Calculated properties

Task: estimate the r2SCAN+SOC result for electrons as charge carriers in AuYO3 (space group Pbcm).
Answer: Seebeck coefficient at 900 K and a carrier concentration of 1e+18 cm⁻³ -835 uV/K, Seebeck coefficient at 900 K and a carrier concentration of 1e+19 cm⁻³ -636 uV/K, Seebeck coefficient at 900 K and a carrier concentration of 1e+20 cm⁻³ -438 uV/K and Seebeck coefficient at 900 K and a carrier concentration of 1e+21 cm⁻³ -241 uV/K

Q: What does HSE06+SOC give for hole-type charge carriers in Cr2PbK2O8 (space group R-3m) (remark: The holes are so heavy that they may hop rather than move in bands, which the calculation assumes)?
A: The Seebeck coefficient at 900 K and a carrier concentration of 1e+18 cm⁻³ is 830 uV/K, the Seebeck coefficient at 900 K and a carrier concentration of 1e+19 cm⁻³ is 632 uV/K, the Seebeck coefficient at 900 K and a carrier concentration of 1e+20 cm⁻³ is 433 uV/K and the Seebeck coefficient at 900 K and a carrier concentration of 1e+21 cm⁻³ is 230 uV/K.

Task: estimate the HSE06+SOC result for electrons as charge carriers in 3R-tungsten disulfide.
Answer: Seebeck coefficient at 900 K and a carrier concentration of 1e+18 cm⁻³ -721 uV/K, Seebeck coefficient at 900 K and a carrier concentration of 1e+19 cm⁻³ -523 uV/K, Seebeck coefficient at 900 K and a carrier concentration of 1e+20 cm⁻³ -330 uV/K and Seebeck coefficient at 900 K and a carrier concentration of 1e+21 cm⁻³ -157 uV/K

Task: estimate the HSE06+SOC result for electrons as charge carriers in YSiTe3 (space group P-31m).
Answer: Seebeck coefficient at 900 K and a carrier concentration of 1e+18 cm⁻³ -638 uV/K, Seebeck coefficient at 900 K and a carrier concentration of 1e+19 cm⁻³ -447 uV/K, Seebeck coefficient at 900 K and a carrier concentration of 1e+20 cm⁻³ -253 uV/K and Seebeck coefficient at 900 K and a carrier concentration of 1e+21 cm⁻³ -84 uV/K

Task: estimate the r2SCAN+SOC result for hole-type charge carriers in BeMgS2 (space group I-42d).
Answer: Seebeck coefficient at 900 K and a carrier concentration of 1e+18 cm⁻³ 782 uV/K, Seebeck coefficient at 900 K and a carrier concentration of 1e+19 cm⁻³ 584 uV/K, Seebeck coefficient at 900 K and a carrier concentration of 1e+20 cm⁻³ 387 uV/K and Seebeck coefficient at 900 K and a carrier concentration of 1e+21 cm⁻³ 199 uV/K

Task: estimate the HSE06+SOC result for holes in CdBeTe2 (space group Pmn21).
Answer: Seebeck coefficient at 900 K and a carrier concentration of 1e+18 cm⁻³ 592 uV/K, Seebeck coefficient at 900 K and a carrier concentration of 1e+19 cm⁻³ 395 uV/K, Seebeck coefficient at 900 K and a carrier concentration of 1e+20 cm⁻³ 212 uV/K and Seebeck coefficient at 900 K and a carrier concentration of 1e+21 cm⁻³ 69 uV/K

Q: What does HSE06+SOC give for hole-type charge carriers in ordered Ge0.5Si0.5O2 (space group P3_121) (remark: The holes are so heavy that they may hop rather than move in bands, which the calculation assumes)?
A: The Seebeck coefficient at 900 K and a carrier concentration of 1e+18 cm⁻³ is 877 uV/K, the Seebeck coefficient at 900 K and a carrier concentration of 1e+19 cm⁻³ is 679 uV/K, the Seebeck coefficient at 900 K and a carrier concentration of 1e+20 cm⁻³ is 481 uV/K and the Seebeck coefficient at 900 K and a carrier concentration of 1e+21 cm⁻³ is 283 uV/K.

Task: estimate the r2SCAN+SOC result for electrons as charge carriers in GaSr2GeN (space group P2_1/m) (remark: The undoped crystal's own electrons and holes change the coefficient by 10 μV/K or more up to 10¹⁸ per cm³ at 300 K, up to 10²⁰ at 600 K and up to 10²⁰ at 900 K, and the second set's often at heavier doping and lower temperature too. Those values, of which some even have their sign reversed, hang on the gap, and on giving electrons and holes the same relaxation time. r2SCAN usually makes a gap too narrow. HSE06 gives these bands a gap of 0.50 eV).
Answer: Seebeck coefficient at 900 K and a carrier concentration of 1e+18 cm⁻³ 102 uV/K, Seebeck coefficient at 900 K and a carrier concentration of 1e+19 cm⁻³ 70 uV/K, Seebeck coefficient at 900 K and a carrier concentration of 1e+20 cm⁻³ -160 uV/K and Seebeck coefficient at 900 K and a carrier concentration of 1e+21 cm⁻³ -99 uV/K

Q: What does HSE06+SOC give for electrons as charge carriers in ZrCs2Se3 (space group Cmcm)?
A: The Seebeck coefficient at 900 K and a carrier concentration of 1e+18 cm⁻³ is -670 uV/K, the Seebeck coefficient at 900 K and a carrier concentration of 1e+19 cm⁻³ is -471 uV/K, the Seebeck coefficient at 900 K and a carrier concentration of 1e+20 cm⁻³ is -272 uV/K and the Seebeck coefficient at 900 K and a carrier concentration of 1e+21 cm⁻³ is -64 uV/K.

Q: What does HSE06+SOC give for electrons as charge carriers in SnAu2BaS4 (space group C222_1)?
A: The Seebeck coefficient at 900 K and a carrier concentration of 1e+18 cm⁻³ is -532 uV/K, the Seebeck coefficient at 900 K and a carrier concentration of 1e+19 cm⁻³ is -336 uV/K, the Seebeck coefficient at 900 K and a carrier concentration of 1e+20 cm⁻³ is -161 uV/K and the Seebeck coefficient at 900 K and a carrier concentration of 1e+21 cm⁻³ is -58 uV/K.

Task: estimate the r2SCAN+SOC result for hole-type charge carriers in BiSbF8 (space group P2_1/m) (remark: The holes are so heavy that they may hop rather than move in bands, which the calculation assumes).
Answer: Seebeck coefficient at 900 K and a carrier concentration of 1e+18 cm⁻³ 805 uV/K, Seebeck coefficient at 900 K and a carrier concentration of 1e+19 cm⁻³ 606 uV/K, Seebeck coefficient at 900 K and a carrier concentration of 1e+20 cm⁻³ 408 uV/K and Seebeck coefficient at 900 K and a carrier concentration of 1e+21 cm⁻³ 206 uV/K

Task: estimate the HSE06+SOC result for hole-type charge carriers in BeZnS2 (space group P-4m2).
Answer: Seebeck coefficient at 900 K and a carrier concentration of 1e+18 cm⁻³ 702 uV/K, Seebeck coefficient at 900 K and a carrier concentration of 1e+19 cm⁻³ 504 uV/K, Seebeck coefficient at 900 K and a carrier concentration of 1e+20 cm⁻³ 311 uV/K and Seebeck coefficient at 900 K and a carrier concentration of 1e+21 cm⁻³ 150 uV/K